Simulation summary

N<sub>4</sub>RbReTh [P2<sub>1</sub>/m] by r2SCAN with spin–orbit coupling → spin splitting of the valence band 0.00 meV, valence-band spin-splitting coefficient α 0.00 eV Å, spin splitting of the conduction band 0.00 meV, SOC-induced spin-splitting parameter α (conduction band) 0.00 eV Å
6H hexagonal perovskite Ba<sub>3</sub>O<sub>9</sub>SrTa<sub>2</sub> by r2SCAN with spin–orbit coupling → spin splitting of the valence band 0.00 meV, valence-band spin-splitting coefficient α 0.00 eV Å, spin splitting of the conduction band 0.00 meV, SOC-induced spin-splitting parameter α (conduction band) 0.00 eV Å
Ca2CdN2 [I4/mmm] by r2SCAN with spin–orbit coupling → spin splitting of the valence band 0.00 meV, valence-band spin-splitting coefficient α 0.00 eV Å, spin splitting of the conduction band 0.00 meV, SOC-induced spin-splitting parameter α (conduction band) 0.00 eV Å
O<sub>7</sub>P<sub>2</sub>Zr [P2<sub>1</sub>/c] by r2SCAN with spin–orbit coupling → spin splitting of the valence band 0.00 meV, valence-band spin-splitting coefficient α 0.00 eV Å, spin splitting of the conduction band 0.00 meV, SOC-induced spin-splitting parameter α (conduction band) 0.00 eV Å